When ordered Bi2Te1.5Se1.5 [R3m] (temperature: 600, bands: hse06, doping: 20) is calculated with Boltzmann transport with scattering in proportion to the density of states (r²SCAN's bands fitted to HSE06's, with spin-orbit coupling), the Seebeck coefficient with 10²⁰ electrons per cm³ at 600 K, with scattering in proportion to the density of states is -31 μV/K and the Seebeck coefficient with 10²⁰ holes per cm³ at 600 K, with scattering in proportion to the density of states is 38 μV/K.

When Zn2Si2SbAs3 [C2] (temperature: 600, bands: hse06, doping: 20) is calculated with Boltzmann transport with scattering in proportion to the density of states (r²SCAN's bands fitted to HSE06's, with spin-orbit coupling), the Seebeck coefficient with 10²⁰ electrons per cm³ at 600 K, with scattering in proportion to the density of states is -21 μV/K and the Seebeck coefficient with 10²⁰ holes per cm³ at 600 K, with scattering in proportion to the density of states is 87 μV/K.

We ran Boltzmann transport with scattering in proportion to the density of states (r²SCAN's bands fitted to HSE06's, with spin-orbit coupling) on Ag2ZnGeTe4 [I-4] (temperature: 600, bands: hse06, doping: 20) and found that its Seebeck coefficient with 10²⁰ electrons per cm³ at 600 K, with scattering in proportion to the density of states is -3 μV/K and its Seebeck coefficient with 10²⁰ holes per cm³ at 600 K, with scattering in proportion to the density of states is 83 μV/K.

When kochkarite (PbBi4Te7) (temperature: 600, bands: hse06, doping: 20) is calculated with Boltzmann transport with scattering in proportion to the density of states (r²SCAN's bands fitted to HSE06's, with spin-orbit coupling), the Seebeck coefficient with 10²⁰ electrons per cm³ at 600 K, with scattering in proportion to the density of states is -105 μV/K and the Seebeck coefficient with 10²⁰ holes per cm³ at 600 K, with scattering in proportion to the density of states is 108 μV/K.

We ran Boltzmann transport with scattering in proportion to the density of states (r²SCAN's bands fitted to HSE06's, with spin-orbit coupling) on ZnGeAsP [I212121] (temperature: 600, bands: hse06, doping: 20) and found that its Seebeck coefficient with 10²⁰ electrons per cm³ at 600 K, with scattering in proportion to the density of states is -103 μV/K and its Seebeck coefficient with 10²⁰ holes per cm³ at 600 K, with scattering in proportion to the density of states is 117 μV/K.